| Compound | Space group | Functional | Shear modulus G [GPa] | Modulus of elasticity [GPa] | Poisson's ratio σ | Mass density [g/cm^3] | Hydrostatic bulk modulus [GPa] | Universal anisotropy factor A$_{U}$ | experiment |
|---|---|---|---|---|---|---|---|---|---|
| YPtAg | Cmcm | r²SCAN | 34.4 | 93.5 | 0.36 | 10.6 | 109 | 0.61 | - |
| hexagonal-diamond Ge | - | r²SCAN | 55.2 | 132 | 0.19 | 5.28 | 71.0 | 0.21 | Ge (4-coordinated, Fd-3m): bulk modulus = 75 GPa; Ge (Fd-3m): shear modulus = 53 GPa, Young's modulus = 129 GPa, Poisson's ratio = 0.27 (298 K), density = 5.327 g/cm³ (298 K, given as specific gravity) |
| LaFeSi | P4/nmm | r²SCAN | 30.8 | 79.4 | 0.29 | 5.97 | 61.6 | 1.3 | - |
| SrZnBi2 | I4/mmm | r²SCAN+rVV10 | 22.8 | 57.4 | 0.26 | 8.10 | 36.9 | 0.78 | - |
| CdZn$_{2}$Te$_{3}$ | Cc | r²SCAN+rVV10 | 20.4 | 53.7 | 0.32 | 5.75 | 48.7 | 0.77 | - |
| Cs$_{2}$Au$_{2}$ZrTe$_{4}$ | C222 | r²SCAN+rVV10 | 15.1 | 38.1 | 0.26 | 6.66 | 26.5 | 0.29 | - |
| Cu$_{2}$PtO$_{4}$ | C2/m | r²SCAN | 36.1 | 98.1 | 0.36 | 8.26 | 102 | 4.3 | - |
| Y$_{3}$Co$_{2}$Ge$_{4}$ | C2/m | r²SCAN | 60.1 | 150 | 0.24 | 6.62 | 97.2 | 0.49 | - |